Calculated properties

Q: What does r2SCAN+rVV10 give for HfZrSe2 (#51)?
A: The K_0 is 125 GPa.

Q: What does r2SCAN give for La2Ni17 (#166)?
A: The K_0 is 155 GPa.

Q: What does r2SCAN give for Ca2Mn2C3 (#12)?
A: The K_0 is 100 GPa.

Q: What does PBEsol give for BaNiN (#131)?
A: The K_0 is 99 GPa.